crystal & space group & case & theory & remark & result \\
\hline
ordered Sn0.5Ge0.5 & P-6m2 & neutral vacant Sn site (site 2 of 3), 36-atom supercell & HSE & - & computed energy separation between the highest filled and lowest empty states 0.000 eV; net spin magnetisation per cell 0.000 Bohr magnetons; maximum site-projected spin moment 0.000 Bohr magnetons \\
Au2Cu2Sn & P4/mbm & - & HSE & - & computed energy gap 0.00 eV \\
RuB & P-6m2 & V substituting for Ru, 1 in 18 & r2SCAN+SOC & - & average DOS within approximately ±0.4 eV of the Fermi level 0.344 states/eV per atom \\
ordered CuAlS0.5Se1.5 & C2 & substitutional Te impurity at the Se site (site 2 of 2), 1/18 substitution & DD-RSH-CAM & - & computed largest gap near E_F 3.058 eV; computed energy separation between the highest filled and lowest empty states 3.058 eV \\
AuCu4Zn4 & I4/mmm & substitutional Ag impurity at the Zn site, 1/12 substitution & r2SCAN+SOC & doubtful: it includes the strain energy of another functional's geometry & substitution energy E_sub 0.42 eV \\
ZrRhAs & Pnma & - & r2SCAN+D3(BJ)+SOC & - & computed energy gap 0.00 eV \\
FeSeO4 & Pmn2_1 & - & HSE & not the ground state & formation energy from the elements -0.97 eV per atom \\
Al4CN2O & I-42m & neutral O vacancy, 40-atom cell, from the pure elements & GGA-PBEsol & - & defect formation energy 6.38 eV \\
ordered Cu2Si0.25Ge0.75 & I4mm & - & GGA-PBEsol & - & average DOS within approximately ±0.4 eV of the Fermi level 0.330 states/eV per atom; enthalpy of mixing ΔH_mix from the P4/nmm end members Cu2Ge and Cu2Si 3.566 meV atom⁻¹ \\
In6TeS2Se3 & Cm & neutral S vacancy (site 2 of 2), 36-atom cell, from the pure elements & rVV10 & - & defect formation energy 2.45 eV \\
SrLa3Pd4As4 & C2/m & - & HSE & - & mean atomic volume 22.6 Å3/atom \\
Ba6O5F & C2/m & substitutional P impurity at the O site (site 2 of 3), 1/15 substitution & r²SCAN & - & substitution energy E_sub 3.59 eV \\
Ir4Ni5 & I4/mmm & (110) facet, 11.0 Å thick film & r²SCAN & - & specific surface energy 2.74 J/m² \\
Cu2CdGeSe2Te2 & Fmm2 & As substituting for Te, 1 in 8 & LDA & - & average DOS within approximately ±0.4 eV of the Fermi level 0.260 states/eV per atom \\
A15 Ti3Ir & - & substitutional Zn impurity at the Ti site, 4.17% Zn-doped & r²SCAN & - & average DOS within approximately ±0.4 eV of the Fermi level 1.156 states/eV per atom \\
Nb4GeC2Sb & P-6m2 & (11-20) surface, 6.5 Å film & r2SCAN+SOC & - & computed energy gap 0.00 eV \\
Ba2Pd3AgIn4 & C222 & neutral vacant Ba site, 30-atom supercell & LDA & - & average DOS within approximately ±0.4 eV of the Fermi level 0.553 states/eV per atom \\
SrPb2TeSe2 & Imm2 & - & r²SCAN & - & mean atomic volume 32.0 Å3/atom \\
Cs2Cu6S2TeSe & Cm & - & r²SCAN & - & formation energy from the elements -0.53 eV per atom \\
ordered In0.25Ga0.75P0.75As0.25 & Cm & neutral P antisite on the Ga site (site 1 of 4), 32-atom supercell & PBEsol0 & - & computed energy separation between the highest filled and lowest empty states 1.364 eV \\
Rb2CuVS4 & Fddd & - & r2SCAN+D3(BJ)-ATM & - & computed smallest valence-to-conduction band gap at the same k-point 1.744 eV \\
Al3N2P & I-4m2 & Ge substituting for P, 1 in 9 & HSE & - & substitution energy E_sub 2.74 eV \\
zircon-type ScVO4 & I41/amd & (110) surface, 9.6 Å film & vdW-DF3-opt2 & - & electron affinity χ 5.34 eV \\
WFe2Al & P4/mmm & (110) surface, 16.1 Å film & optB86b-vdW & - & vacuum work function 4.90 eV \\